r2SCAN+D3(BJ) predicts that monoclinic TiVPtS6 in Cm, no. 8 has a largest local magnetic moment (spin contribution) of 1.195 Bohr magnetons. r2SCAN+SOC predicts that FeI3 in R-3 has a largest local magnetic moment (spin contribution) of 3.757 Bohr magnetons and a maximum absolute site-resolved orbital moment m_orb of 0.096 Bohr magnetons. PBEsol+SOC predicts that monoclinic H4MnO2F2 in C2/m, no. 12 has a largest local magnetic moment (spin contribution) of 4.545 Bohr magnetons and a maximum absolute site-resolved orbital moment m_orb of 0.000 Bohr magnetons. PBEsol+U predicts that tetragonal europium hydride chloride (EuHCl) in P4/nmm, no. 129 has a largest local magnetic moment (spin contribution) of 6.775 Bohr magnetons. WC gives rhombohedral La6IrO12 in R-3, no. 148 a largest local magnetic moment (spin contribution) of 1.376 Bohr magnetons. HSE06 gives rhombohedral Lu2VNiO6 in R-3, no. 148 (lattice fixed to that of La2VNiO6) a largest local magnetic moment (spin contribution) of 1.724 Bohr magnetons. PBEsol gives tetragonal BaPbMnO4 in I4mm, no. 107 (remark: doubtful: it relaxed to a cell whose proportions differ from the given one's by over 8%) a largest local magnetic moment (spin contribution) of 2.529 Bohr magnetons. HISS predicts that tetragonal Fe6PtPdNi2 in P4mm, no. 99 ((001) in-plane biaxial strain of -1.5%) has a largest local magnetic moment (spin contribution) of 3.386 Bohr magnetons. r2SCAN predicts that monoclinic SrSb2Co2O7 in C2, no. 5 has a largest local magnetic moment (spin contribution) of 2.850 Bohr magnetons. Experiment gives BiFeO3 (perovskite, R3c) an ordered moment of 3.7 μB (for Fe, neutron diffraction). HSE06 gives rhombohedral bismuth iron oxide (BiFeO3) in R3m, no. 160 a largest local magnetic moment (spin contribution) of 4.243 Bohr magnetons. LDA+U predicts that C14H8Fe2N6O4S4 in P-1 (at 6 GPa) has a largest local magnetic moment (spin contribution) of 3.003 Bohr magnetons. WC predicts that trigonal MgMnF6 in P312, no. 149 has a largest local magnetic moment (spin contribution) of 2.663 Bohr magnetons.